Simulation summary

LaAgCuZn₃ (space group Amm2, #38)
functional: DFT-r2SCAN
volume per atom: 18 Å3/atom

InGa₃AlSb₅ (space group R3m, #160), (0001) in-plane biaxial strain of -1%
functional: DFT-PBEsol
lowest Γ-point phonon frequency excluding acoustic modes (imaginary reported as negative): 28.25 cm^-1

AuGeTe₄ (space group C2/m, #12), (010) in-plane biaxial strain of +2.4%
functional: DFT-PBEsol
cell parameter a: 12.93 angstrom
unit cell dimension b: 4.072 angstrom
lattice parameter c: 7.255 angstrom
density: 8.140 g/cm3
average nearest-neighbour interatomic distance: 2.825 angstrom
minimum first-shell distance around Te: 2.778 angstrom

Tl₃TeBr (space group C2/m, #12), (100) in-plane biaxial strain of +1.5%
functional: DFT (LDA)
calculated min. direct gap: 0.569 eV

ZrTe (space group P4/nmm), -2.4% biaxial strain in the (001) plane
functional: r2SCAN+D3(BJ)
remark: doubtful
strain-induced change in total energy: 20.02 meV per atom

Al₂ScSn (space group P4/mmm, #123)
functional: SOGGA
lowest Γ-point phonon frequency excluding acoustic modes (imaginary reported as negative): 140.2 cm^-1

IrRh (space group R-3m, #166)
functional: DFT-r2SCAN
mean density of states in a window of roughly ±0.2 eV centred on EF: 1.103 states/eV per atom
⟨vF⟩: 6.306 10⁵ m/s
ħω_p (directional average): 9.873 eV
ωp (basal plane): 9.972 eV
unscreened plasma frequency along c: 9.672 eV
orientationally averaged ρλ figure of merit: 3.662 10⁻¹⁶ Ω m²

VTiCN (space group R3m, #160)
functional: DFT-PBEsol
volume per atom: 9 Å3/atom

In₃Ga₂As₂Bi₃ (space group R3m, #160)
functional: DFT-r2SCAN
heat of formation: -0.2 eV/atom

SnSi9 (space group Imm2)
functional: DFT-PBEsol
heat of formation: 0.0 eV/atom

BeCdZn₂O₄ (space group R3m, #160)
functional: DFT-PBEsol
heat of formation: -1.5 eV/atom

TiReSSe₃ (space group P3m1, #156)
functional: SCAN
mean density of states in a window of roughly ±0.2 eV centred on EF: 0.526 states/eV per atom
spin polarization near the Fermi level: 55.78 %
maximum site-projected spin moment: 0.468 Bohr magnetons